trigonal Li2Nb2Se3S in P3m1, #156, (11-20) slab, 3.4 Å film
functional: r2SCAN+D3(BJ)-ATM
remark: doubtful
workfunction: 4.8 eV

Ca2Pt2GaSn3 in Cm, (010) surface, 10.9 Å film
functional: PBEsol
workfunction: 3.9 eV

Mg2YNi, (001) film, about 12 Å thick (on the ordered crystal's own axes)
functional: LDA
workfunction: 3.4 eV

tetragonal ordered Ta0.2Nb0.8Mn in P4/mmm, #123, (1 0 1) slab, 8.9 Å film
functional: WC
workfunction: 3.3 eV

tetragonal Zr2Si in I4/mmm, #139, (0 0 1) slab, 7.6 Å film
functional: r2SCAN+SOC
workfunction: 3.2 eV

TiPd2, (001)-oriented slab, about 9 Å thick, with Pt for the outermost Pd
functional: PBEsol
workfunction: 5.0 eV

orthorhombic Mg3ZrAu2 in Pmc2_1, #26, (1 1 0) slab, 4.0 Å film
functional: HISS
workfunction: 3.7 eV

hexagonal Mg2Ga in P6_3/mmc, #194, (0001) slab, 21.6 Å film
functional: HSE06
workfunction: 3.8 eV

monoclinic HfTa6Mo2 in C2/m, #12, (1 0 0) slab, 9.8 Å film
functional: r²SCAN
workfunction: 3.9 eV

L12 ZrAl3, (1 1 1) slab, 4.7 Å film
functional: TASK
workfunction: 4.1 eV
lab value: ZrAl3 (phase not stated): work function 3.31 eV (1400 K, approximate)

tetragonal RbMnSe2 in I-4m2, #119, (1 0 0) slab, 3.9 Å film
functional: N12
workfunction: 4.0 eV

AuAgCuIn in P3m1, (11-20) surface, 4.5 Å film
functional: r²SCAN
workfunction: 4.6 eV

CrIr5, (10-10)-oriented slab, about 12 Å thick ({11-20} on the underlying hexagonal axes)
functional: r²SCAN
remark: doubtful: a missing or small moment may come from starting with too little spin, or none
workfunction: 5.0 eV

Y3Bi2S in P-3m1, (10-10) surface, 14.6 Å film
functional: HSEsol
workfunction: 3.4 eV

Ta3In, (110)-oriented slab, about 7 Å thick, with Cd for the outermost In
functional: mBEEF
workfunction: 4.7 eV

Y4ScS4 in I4/m, (101) surface, 9.1 Å film
functional: HISS
workfunction: 2.8 eV